- a-InGaZnO4 cooled at a rate of 3 × 10¹² K/s, H atom (of a hydroxyl; nearest O at 0.968 and 2.46 Å; its O has Zn at 1.96 Å (which has 4 O), Zn at 2.01 Å (5 O)) at an O vacancy holding two H (charge +2; as one H on metal and a hydroxyl; the missing O was bonded to 1 In, 1 Ga and 1 Zn; nearest metals In at 2.0 Å, Ga at 2.0 Å, Zn at 2.5 Å, Zn at 2.9 Å and Ga at 2.9 Å): HSE06 on r2SCAN geometries (remark: such values missed their lab check, which had only other elements; a learned potential made the glass) C_Q (e²qQ/h) of ²H 0.296 MHz, quadrupole asymmetry parameter η 0.02
- In2O3 in the amorphous phase, H atom (of a hydroxyl; nearest O at 0.982 and 1.92 Å; its O has In at 2.09 Å (which has 5 O), In at 2.40 Å (4 O), In at 2.49 Å (6 O)) at interstitial H (charge -1; as a hydroxyl; nearest metals In at 2.7 Å, In at 2.8 Å, In at 2.9 Å, In at 3.0 Å and In at 3.1 Å): HSE06 on r2SCAN geometries (remark: such values missed their lab check, which had only other elements; a learned potential made the glass; it may ionize in a larger cell; metals trap two of the electrons, and in HSE06 such forms are almost never as stable as charge +1) C_Q (e²qQ/h) of ²H 0.249 MHz, quadrupole asymmetry parameter η 0.02
- amorphous mixed oxide of indium, gallium and zinc in the atomic proportions 3:1:2, H atom (neighbours In at 1.78 Å (which has 4 O), In at 2.29 Å (5 O); nearest O at 2.52 and 2.97 Å) at an O vacancy holding one H (charge +1; as H on metal; the missing O was bonded to 2 In and 1 Ga; nearest metals In at 2.0 Å, In at 2.4 Å, Ga at 2.4 Å, Ga at 3.2 Å and Zn at 3.5 Å): LAK on r2SCAN geometries (remark: such values missed their lab check, which had only other elements; a learned potential made the glass) C_Q (e²qQ/h) of ²H 0.063 MHz, quadrupole asymmetry parameter η 0.08
- amorphous Ga-Zn oxide (Ga:Zn = 1:1), H atom (neighbours Ga at 1.67 Å (which has 3 O), Zn at 1.70 Å (3 O); nearest O at 2.62 and 2.72 Å) at an O vacancy holding one H (charge -1; as H on metal; the missing O was bonded to 2 Ga and 2 Zn; nearest metals Zn at 1.9 Å, Ga at 2.1 Å, Ga at 2.1 Å, Zn at 2.2 Å and Zn at 3.2 Å): DFT-r2SCAN (remark: such values missed their lab check, which had only other elements; a learned potential made the glass; metals trap two of the electrons, and in HSE06 such forms are almost never as stable as charge +1) C_Q (e²qQ/h) of ²H 0.065 MHz, quadrupole asymmetry parameter η 0.45
- amorphous mixed oxide of indium, gallium and zinc in the atomic proportions 2:3:1, H atom (of a hydroxyl; nearest O at 1.000 and 1.75 Å; its O has Ga at 2.01 Å (which has 5 O), Zn at 2.05 Å (5 O), Ga at 2.14 Å (5 O)) at interstitial H (charge -1; as a hydroxyl; nearest metals Zn at 2.5 Å, Ga at 2.5 Å, Ga at 2.6 Å, Ga at 2.8 Å and Ga at 3.2 Å): HSE06 on r2SCAN geometries (remark: such values missed their lab check, which had only other elements; a learned potential made the glass; metals trap two of the electrons, and in HSE06 such forms are almost never as stable as charge +1) C_Q (e²qQ/h) of ²H 0.194 MHz, quadrupole asymmetry parameter η 0.03
- amorphous In-Ga-Zn oxide (In:Ga:Zn = 4:2:3), H atom (of a hydroxyl; nearest O at 0.981 and 2.03 Å; its O has In at 2.20 Å (which has 5 O), In at 2.23 Å (6 O), Zn at 2.31 Å (3 O)) at interstitial H (charge -1; as a hydroxyl; nearest metals Zn at 2.6 Å, In at 2.6 Å, In at 2.7 Å, Ga at 2.8 Å and Ga at 3.1 Å): LAK on r2SCAN geometries (remark: such values missed their lab check, which had only other elements; a learned potential made the glass; it may ionize in a larger cell; metals trap two of the electrons, and in HSE06 such forms are almost never as stable as charge +1) C_Q (e²qQ/h) of ²H 0.251 MHz, quadrupole asymmetry parameter η 0.04
- Ga2O3 in the amorphous phase, H atom (of a hydroxyl; nearest O at 1.008 and 1.52 Å; its O has Ga at 1.85 Å (which has 4 O), Ga at 1.94 Å (5 O)) at interstitial H (charge +1; as a hydroxyl; nearest metals Ga at 2.2 Å, Ga at 2.3 Å, Ga at 2.6 Å, Ga at 2.9 Å and Ga at 2.9 Å): LAK on r2SCAN geometries (remark: such values missed their lab check, which had only other elements; a learned potential made the glass; includes a lasting rearrangement of the glass) C_Q (e²qQ/h) of ²H 0.168 MHz, quadrupole asymmetry parameter η 0.11
- In-Zn-O in the amorphous phase (In:Zn at. ratio 1:3), H atom (neighbours Zn at 1.61 Å (which has 3 O), Zn at 1.92 Å (4 O); nearest O at 2.67 and 2.70 Å) at interstitial H (charge -1; as H on metal; nearest metals Zn at 1.6 Å, Zn at 1.9 Å, In at 2.7 Å, Zn at 2.9 Å and Zn at 2.9 Å): LAK on r2SCAN geometries (remark: such values missed their lab check, which had only other elements; a learned potential made the glass; usually not the lowest form at this charge; includes a lasting rearrangement of the glass) C_Q (e²qQ/h) of ²H 0.052 MHz, quadrupole asymmetry parameter η 0.45
- amorphous mixed oxide of indium, gallium and zinc in the atomic proportions 1:1:4, H atom (neighbours Zn at 1.67 Å (which has 3 O), Zn at 1.79 Å (4 O); nearest O at 2.96 and 2.98 Å) at an O vacancy holding two H (charge +2; as one H on metal and a hydroxyl; the missing O was bonded to 4 Zn; nearest metals Zn at 2.0 Å, Zn at 2.3 Å, Zn at 2.3 Å, Zn at 2.3 Å and Zn at 3.5 Å): HSE06 on r2SCAN geometries (remark: such values missed their lab check, which had only other elements; a learned potential made the glass) C_Q (e²qQ/h) of ²H 0.047 MHz, quadrupole asymmetry parameter η 0.65
- amorphous mixed oxide of indium, gallium and zinc in the atomic proportions 2:1:1, H atom (of a hydroxyl; nearest O at 0.967 and 2.04 Å; its O has Zn at 2.11 Å (which has 4 O), In at 2.22 Å (4 O), In at 2.26 Å (7 O)) at interstitial H (charge -1; as a hydroxyl; nearest metals Ga at 2.4 Å, In at 2.5 Å, In at 2.6 Å, Zn at 2.7 Å and In at 3.0 Å): DFT-r2SCAN (remark: such values missed their lab check, which had only other elements; a learned potential made the glass; it may ionize in a larger cell; metals trap two of the electrons, and in HSE06 such forms are almost never as stable as charge +1) C_Q (e²qQ/h) of ²H 0.288 MHz, quadrupole asymmetry parameter η 0.04
- amorphous mixed oxide of indium, gallium and zinc in the atomic proportions 1:1:2, H atom (neighbours Ga at 1.70 Å (which has 3 O), Ga at 1.76 Å (3 O); nearest O at 2.60 and 2.73 Å) at an O vacancy holding one H (charge +1; as H on metal; the missing O was bonded to 2 Ga and 1 Zn; nearest metals Ga at 1.8 Å, Ga at 2.1 Å, Ga at 3.2 Å, Zn at 3.4 Å and Zn at 3.4 Å): LAK on r2SCAN geometries (remark: such values missed their lab check, which had only other elements; a learned potential made the glass; includes a lasting rearrangement of the glass) C_Q (e²qQ/h) of ²H 0.076 MHz, quadrupole asymmetry parameter η 0.25
- In-Ga-O in the amorphous phase (In:Ga at. ratio 2:1), H atom (of a hydroxyl; nearest O at 0.978 and 1.81 Å; its O has Ga at 1.91 Å (which has 5 O), Ga at 2.08 Å (5 O), In at 2.52 Å (6 O)) at interstitial H (charge +1; as a hydroxyl; nearest metals Ga at 2.4 Å, In at 2.4 Å, Ga at 2.6 Å, Ga at 2.6 Å and In at 2.8 Å): LAK on r2SCAN geometries (remark: such values missed their lab check, which had only other elements; a learned potential made the glass; includes a lasting rearrangement of the glass) C_Q (e²qQ/h) of ²H 0.247 MHz, quadrupole asymmetry parameter η 0.11
- In-Zn-O in the amorphous phase (In:Zn at. ratio 2:1), H atom (neighbours Zn at 1.78 Å (which has 3 O), In at 1.88 Å (4 O); nearest O at 2.63 and 2.73 Å) at an O vacancy holding two H (charge 0; as two H on metals; the missing O was bonded to 2 In and 2 Zn; nearest metals In at 2.1 Å, Zn at 2.2 Å, Zn at 2.3 Å, In at 2.3 Å and Zn at 3.3 Å): DFT-r2SCAN (remark: such values missed their lab check, which had only other elements; a learned potential made the glass) C_Q (e²qQ/h) of ²H 0.058 MHz, quadrupole asymmetry parameter η 0.26
- amorphous mixed oxide of indium, gallium and zinc in the atomic proportions 2:1:3, H atom (neighbours Zn at 1.61 Å (which has 3 O), In at 2.11 Å (5 O), In at 2.33 Å (4 O); nearest O at 2.73 and 2.84 Å) at an O vacancy holding one H (charge -1; as H on metal; the missing O was bonded to 2 In and 1 Zn; nearest metals Zn at 1.8 Å, In at 2.1 Å, In at 2.3 Å, In at 3.3 Å and In at 3.4 Å): DFT-r2SCAN (remark: such values missed their lab check, which had only other elements; a learned potential made the glass; metals trap two of the electrons, and in HSE06 such forms are almost never as stable as charge +1; includes a lasting rearrangement of the glass) C_Q (e²qQ/h) of ²H 0.053 MHz, quadrupole asymmetry parameter η 0.55
- amorphous mixed oxide of indium, gallium and zinc in the atomic proportions 3:1:1, H atom (of a hydroxyl; nearest O at 0.972 and 2.05 Å; its O has In at 2.20 Å (which has 5 O), In at 2.26 Å (5 O), In at 2.36 Å (4 O)) at an O vacancy holding two H (charge +2; as one H on metal and a hydroxyl; the missing O was bonded to 2 In and 2 Zn; nearest metals In at 2.0 Å, Zn at 2.2 Å, In at 2.4 Å, Zn at 2.7 Å and Zn at 3.1 Å): HSE06 on r2SCAN geometries (remark: such values missed their lab check, which had only other elements; a learned potential made the glass) C_Q (e²qQ/h) of ²H 0.278 MHz, quadrupole asymmetry parameter η 0.03
- amorphous mixed oxide of indium, gallium and zinc in the atomic proportions 10:1:1, H atom (neighbours In at 1.94 Å (which has 5 O), In at 1.96 Å (4 O); nearest O at 2.55 and 2.65 Å) at an O vacancy holding one H (charge +1; as H on metal; the missing O was bonded to 3 In; nearest metals In at 1.9 Å, In at 2.2 Å, In at 2.8 Å, In at 3.3 Å and In at 3.6 Å): HSE06 on r2SCAN geometries (remark: such values missed their lab check, which had only other elements; a learned potential made the glass) C_Q (e²qQ/h) of ²H 0.055 MHz, quadrupole asymmetry parameter η 0.23
- amorphous mixed oxide of indium, gallium and zinc in the atomic proportions 1:3:6, H atom (neighbours Zn at 1.64 Å (which has 3 O), Zn at 1.69 Å (3 O); nearest O at 2.43 and 2.52 Å) at interstitial H (charge -1; as H on metal; nearest metals Zn at 1.6 Å, Zn at 1.7 Å, Ga at 2.3 Å, Zn at 2.9 Å and Zn at 3.0 Å): DFT-r2SCAN (remark: such values missed their lab check, which had only other elements; a learned potential made the glass; usually not the lowest form at this charge) C_Q (e²qQ/h) of ²H 0.052 MHz, quadrupole asymmetry parameter η 0.86
- amorphous mixed oxide of indium, gallium and zinc in the atomic proportions 5:1:6, H atom (neighbours Zn at 1.86 Å (which has 4 O), In at 1.98 Å (4 O), In at 2.23 Å (6 O); nearest O at 2.44 and 2.57 Å) at interstitial H (charge -1; as H on metal; nearest metals Zn at 1.9 Å, In at 2.0 Å, In at 2.2 Å, Zn at 3.2 Å and Ga at 3.3 Å): LAK on r2SCAN geometries (remark: such values missed their lab check, which had only other elements; a learned potential made the glass; usually not the lowest form at this charge) C_Q (e²qQ/h) of ²H 0.040 MHz, quadrupole asymmetry parameter η 0.71